Computed values

InGaZnO4 (#10), native O interstitial adjacent to In-site Hf, Ga and Zn ordered in rows, charge +2, spin 1/2, on the In site with 6 O at a mean 2.19 Å, about Cs symmetry, nucleus: O with 1 O at 1.32 Å, 1 Ga at 2.22 Å and 1 Hf at 2.30 Å, part of the defect and with the most spin
functional: r²SCAN on HSE06 geometries
remark: the sign means little, as η is near 1
quadrupole coupling eQVzz/h of ¹⁷O: 12.7 MHz

GaP (#216), He_i at a (110) anti-phase boundary (APB), boundary laterally shifted from the ideal geometry, q = 0, referenced to the defect's lowest-energy bulk site
functional: r²SCAN (VASP)
remark: not checked against measurements
site energy (0.9 Å from the fault's middle, beside 3 Ga and 1 P): 0.014 eV
site energy (1.0 Å from the fault's middle, beside 1 Ga and 3 P): 0.180 eV
site energy (2.9 Å from the fault's middle, beside 4 Ga): -0.029 eV
site energy (6.8 Å from the fault's middle, beside 4 P): 0.191 eV

amorphous SiO2 with 4.1 OH per nm², MoOF4 adsorbed on a full inhibitor layer of (dimethylamino)trimethylsilane (bound by SiMe3(NMe2) + H* → SiC3H9* + C2H7N; 2.8 per nm²), less one molecule per cell,, 1.45 nm² cell
functional: transition-state theory on ωB97M-V//r²SCAN+rVV10
remark: not checked against measurements; one patch of a glass that a learned potential made; the slab has a lower form; with estimated vibrations
Arrhenius activation energy of molecular desorption (400 °C): 0.79 eV
log10 of the rate constant of molecular desorption in s⁻¹ (250 °C): 9.4
log10 of the rate constant of molecular desorption in s⁻¹ (400 °C): 11.2
log10 of the rate constant of molecular desorption in s⁻¹ (550 °C): 12.2

H atom transfer from adsorbed CH3 to the Si-terminated NiSi2(111) surface, leaving CH2*
functional: r²SCAN+rVV10//rev-vdW-DF2
remark: not checked against measurements
reaction energy (each species adsorbed separately): 1.08 eV

gas-phase reaction Si(CH3)3(OCH3) + Si(OOH)(OSiH3)3 → Si(CH3)3(OOSi(OSiH3)3) + CH3OH, second reactant: a molecular model of a hydroperoxide; surface modeled: silica
functional: r²SCAN-D4//ωB97X-D3(BJ)
remark: not checked against measurements
activation enthalpy at 298 K (from separated reactants, singlet path): 74.6 kJ/mol

amorphous GaZnO_x (Ga/Zn = 5/1), O atom (neighbours Ga at 1.83 Å (which has 4 O), Ga at 1.88 Å (3 O), Zn at 2.09 Å (4 O); 2.89 Å from the defect) at an O vacancy (charge +1; the missing O was bonded to 3 Ga; nearest metals Ga at 1.6 Å, Ga at 2.3 Å, Ga at 2.5 Å, Ga at 2.9 Å and Ga at 3.3 Å)
functional: r²SCAN
remark: not checked against measurements; a learned potential made the glass; it may ionize in a larger cell; this form is never the stable one in HSE06
isotropic ¹⁷O hyperfine coupling: -65.1 MHz
principal ¹⁷O hyperfine value (smallest in size): -54.2 MHz
principal ¹⁷O hyperfine value (middle in size): -54.6 MHz
principal ¹⁷O hyperfine value (largest in size): -86.5 MHz

In2O3 in the amorphous state, In atom (bonded to 6 O; 3.23 Å from the defect) at interstitial H (charge -1; as a hydroxyl; nearest metals In at 2.4 Å, In at 2.5 Å, In at 2.6 Å, In at 2.8 Å and In at 3.1 Å)
functional: LAK on r²SCAN geometries
remark: such values missed their lab check, which had only other elements; a learned potential made the glass; the structure isn't a minimum in HSE06; metals trap two of the electrons, and in HSE06 such forms are almost never as stable as charge +1; includes a lasting rearrangement of the glass
quadrupole coupling C_Q of ¹¹⁵In: -246 MHz

monoclinic HfO2, O-site F adjacent to Hf-site Al, charge 0, on the O site with 3 Hf at 2.04 to 2.14 Å, atom: Al with 5 O at 1.84 to 2.02 Å and 1 F at 2.36 Å, part of the defect
functional: HSE06 ΔSCF on r²SCAN geometries
remark: such values missed their lab check, which had only other elements
core-level Al 2p binding-energy shift (relative to Al on Hf's site at charge -1): 0.33 eV

bare Ru(0001), surface Ru atom (bonded to 9 Ru, and to C of the adsorbate; level with the adsorbate-free surface's top heavy atom; one of 3 alike) beside reacted AlHMe2 (split into CH4Al (on Ru) and CH3 (on Ru)), coverage 0.99 per nm²
functional: r²SCAN on r²SCAN+rVV10 geometries
remark: other products may be lower
Bader charge of Ru (ground state): 0.09 e
Bader charge of Ru (with the core hole, counting its charge): -0.20 e

amorphous Si3N4 with 4.3 NH2 and 4.3 NH per 100 Å² of surface, tetrakis(dimethylamido)hafnium adsorbed on a full inhibitor layer of dichlorodimethylsilane (bound by SiMe2Cl2 + H* → SiC2H6Cl* + HCl; 2.6 per nm²), supercell area of 1.16 nm²
functional: transition-state theory on ωB97M-V//r²SCAN+rVV10
remark: not checked against measurements; one patch of a glass that a learned potential made; the slab has a lower form; with estimated vibrations
Arrhenius activation energy of molecular desorption (250 °C): 0.77 eV
log10 of the rate constant of molecular desorption in s⁻¹ (150 °C): 9.9
log10 of the rate constant of molecular desorption in s⁻¹ (250 °C): 11.7
log10 of the rate constant of molecular desorption in s⁻¹ (350 °C): 12.9

Te on Ga's site in free-standing monolayer GaTe
functional: HSE
remark: such values missed their lab check
transition level above valence band (+1/0): 0.42 eV
transition level below conduction band (+1/0): 1.76 eV
transition level relative to the vacuum level (+1/0): -5.31 eV
transition level above valence band (0/-1): 1.08 eV
transition level below conduction band (0/-1): 1.09 eV
transition level relative to the vacuum level (0/-1): -4.65 eV

InSb, F interstitial
functional: DD-RSH-CAM
distance from the F atom to its nearest neighbour, Sb (charge +1): 2.02 Å

hydrogenated amorphous silicon carbon nitride (SiCN:H) with 39 at.% H (model composition Si36N22C28H54), one Kr atom
functional: r²SCAN on r²SCAN+rVV10 geometries
remark: not checked against measurements; the glass is a bond-switching model
barrier to permeation (highest point of the easiest path through the glass, relative to the free gas, median over 5 cells): 1.20 eV
barrier to diffusion (highest point of the easiest path through the glass, relative to the lowest site, median over 5 cells): 1.07 eV

gaseous Al(SiMe3)Cl, name: chloro(trimethylsilyl)aluminium
functional: binary-encounter-Bethe (BEB) theory on Hartree-Fock orbitals with an ωB97M-V threshold
remark: not checked against measurements
total electron-impact ionization cross section at 8 eV: 0.323 Å²
total electron-impact ionization cross section at 10 eV: 0.857 Å²
total electron-impact ionization cross section at 12 eV: 1.56 Å²
total electron-impact ionization cross section at 15 eV: 3.63 Å²
total electron-impact ionization cross section at 20 eV: 8.21 Å²
total electron-impact ionization cross section at 30 eV: 14.1 Å²

one sulfur atom incorporated on the iridium sublattice of IrSi at 0.6 Å below the silicon-terminated (011) face, indexed with b < a < c, S off-site after relaxation
functional: RPBE on rescaled rev-vdW-DF2 geometries
remark: the same calculation in rev-vdW-DF2 missed its lab check on pure metals
substitution energy (S taken from gaseous H2S minus H2, Ir returned to solid Ir): 0.72 eV

a-In–Ga–Zn–O with cation ratio In:Ga:Zn = 1:2:1, Ga atom (bonded to 4 O; 3.90 Å from the defect) at an O vacancy (charge +2; the missing O was bonded to 2 Ga and 1 Zn; nearest metals Zn at 2.2 Å, Ga at 2.3 Å, Ga at 2.3 Å, Ga at 3.0 Å and Ga at 3.2 Å)
functional: r²SCAN
remark: such values missed their lab check; a learned potential made the glass
quadrupole coupling C_Q of ⁷¹Ga: 20.0 MHz
field-gradient asymmetry η: 0.76

aqueous conversion of [Zn(C2H2N3)(H2O)5]⁺ (octahedral, singlet, ligand bound by 1 ring N) to [Zn(C2H2N3)(H2O)4]⁺ (trigonal bipyramidal, singlet, ligand bound by 1 ring N), balanced by liquid water; ligand, in any protonation state: 1,2,4-triazole
functional: ωB97M-V/SMD//B3LYP-D4 with no outer waters
remark: not checked against measurements
standard Gibbs energy change at 25 °C: -2.5 kJ/mol

Ru2Al3 (#139), one F atom captured by the Ru monovacancy, F uptake from HF with H2 evolution, at a site bordered by 5 Al, counting the cost of creating the vacancy by moving one Ru to its elemental phase
functional: RPBE on rescaled r²SCAN geometries
remark: not checked against measurements
solution energy (without zero-point energy): 2.17 eV
solution energy (with zero-point energy from r2SCAN): 2.11 eV

CpH adsorbed on Ni-terminated δ-Ni2Si(100) (axes b < a < c)
functional: r²SCAN+rVV10//rev-vdW-DF2
remark: the same calculation in rev-vdW-DF2 missed its lab check
adsorption energy (negative if bound): -2.41 eV
formation energy (against CH4(g) and H2(g)): 4.35 eV

electron-induced loss of a singly charged chlorine cation from gas-phase HfCl2(NH3) leaving neutral HfCl(NH3) and 2 free electrons
functional: CCSD(T)//ωB97X-D3(BJ)
remark: not checked against measurements
thermochemical threshold energy at 0 K: 17.77 eV

Sr2Pt2In (C2/c), r2SCAN structure, axes b < c < a
functional: r²SCAN + SOC
product ρλ of resistivity and mean free path (constant mean free path, from the conductivity's mean over directions): 45.6 ×10⁻¹⁶ Ω m²

(100)-oriented β-ZrF4 surface, ligand transfer F* + Si(CH3)4 → CH3* + SiF(CH3)3, which hands CH3 to a top Zr atom (originally bonded to 6 F), cell area 1.54 nm²
functional: HSE06-D3(BJ)//r²SCAN+rVV10
remark: r2SCAN+rVV10 missed its lab check on barriers; a lower path may exist
activation barrier (from the adsorbed state): 1.56 eV
transition-state energy (relative to the separated reactants): 1.03 eV
reverse barrier (from the adsorbed products): 1.28 eV
overall barrier (largest rise from any state to a later one, desorption included): 1.56 eV

Al–Cl bond cleavage in adsorbed Al(N(CH3)2)Cl to give adsorbed Al(N(CH3)2) and Cl on Al/Ir-terminated IrAl(110)
functional: r²SCAN+rVV10//rev-vdW-DF2
remark: this method puts whole depositions too far uphill
reaction energy (each species adsorbed separately): 0.65 eV

the reaction MoF6* + Si* → MoF5* + SiF* on Mo(110)
functional: rev-vdW-DF2
remark: this method puts whole depositions too far uphill; an adsorbed state has a lower form, perhaps behind a barrier
reaction energy (each species adsorbed separately): -2.10 eV

single Rh adatom at an A-type step on Rh(111) with Sn in every other edge site
functional: transition-state theory on r²SCAN+rVV10 with PBEsol's prefactor
remark: this method missed its lab check on barriers; the slab's magnetism may be an artefact; the added element's arrangement is assumed
rate per path of hopping along the step's foot (25 °C): 34 s⁻¹
rate per path of hopping along the step's foot (100 °C): 5800 s⁻¹
rate per path of hopping along the step's foot (250 °C): 2e+06 s⁻¹
rate per path of hopping along the step's foot (400 °C): 5.1e+07 s⁻¹

SiC (#186), Ga_Si at the (4,1) SF on (0001), 4H polytype, Zhdanov symbol read towards the Si-terminated face, charge state q = -1
functional: PBEsol on rescaled r²SCAN geometries (VASP)
remark: not checked against measurements; uncertain by about 0.005 eV from the potential step across the fault
segregation energy (on the site nearest the fault plane, negative if bound, from the bulk's hexagonal site, from the side of the polar fault on which the guest's energy is lower): 0.021 eV
segregation energy (on the lowest site near the fault, negative if bound, from the bulk's hexagonal site, from the side of the polar fault on which the guest's energy is lower): -0.060 eV

Mo6 cluster on Cu(111), energetically preferred 3D or upright adsorption geometry
functional: r²SCAN+rVV10
shortest Mo-Mo distance within the cluster: 2.34 Å
shortest distance to a surface Cu atom: 2.53 Å
net Bader charge on the cluster: 1.25 e
net Hirshfeld spin moment on the cluster: 1.1 μB
adhesion energy against the free cluster frozen in this shape (positive if bound): 11.51 eV

cyclo-C(CF3)CHC(CF3)OSiHO_ads at the Ir(211) surface
functional: optB88-vdW//rev-vdW-DF2
remark: the same calculation in rev-vdW-DF2 missed its lab check
formation energy (against HF(g), CH4(g), H2O(g), SiH4(g) and H2(g)): 4.62 eV

MgO, O-site As, 1 × 10^20 defects per cm^3, each with charge +1 and 2 unpaired electrons, no phonon scattering by free carriers
functional: HSE06 (partly with r²SCAN force constants) + T-matrix and Boltzmann transport
remark: the same calculation in r2SCAN missed its lab check on dopants that give free carriers; the defect's scattering is probably a little low; leaves out scattering by the defect's spin or reorientation
reduction of the lattice thermal conductivity at 300 K: 37 %
added thermal resistivity at 300 K: 11 m K/kW

tetragonal (P42/nmc) ZrO2 with Ti on 12.5% of the cation sites, clamped to the polar phase's (111) plane at +2% biaxial strain, in its own lowest orientation, one quasi-random Zr28Ti4O64 cell
functional: HSE06 on r²SCAN+rVV10 geometries
remark: not checked against measurements; the tetragonal cell is distorted, and is tetragonal only on average
calculated band gap (counting any defect levels): 4.84 eV

GaAs, Ga-site Cd, -1 charge state, excluding phonon scattering by free carriers
functional: PBEsol (partly with r²SCAN force constants) + T-matrix and Boltzmann transport
remark: the same calculation in r2SCAN missed its lab check on dopants that give free carriers; the defect's scattering is probably a little low
lattice thermal conductivity at 300 K (1e17 defects/cm³): 35.9 W/(m K)
lattice thermal conductivity at 300 K (1e18 defects/cm³): 35.4 W/(m K)
lattice thermal conductivity at 300 K (1e19 defects/cm³): 32.4 W/(m K)
lattice thermal conductivity at 300 K (1e20 defects/cm³): 23.6 W/(m K)
lattice thermal conductivity at 300 K (1e21 defects/cm³): 12.8 W/(m K)

gas-phase ion-pair formation e⁻ + MeOCH2CH2OMe → CH3OCH2CH2⁺ (rearranged) + OCH3⁻ + e⁻, parent molecule: 1,2-dimethoxyethane
functional: r²SCAN-D4//ωB97X-D3(BJ)
remark: not checked against measurements
thermochemical threshold energy at 0 K: 7.86 eV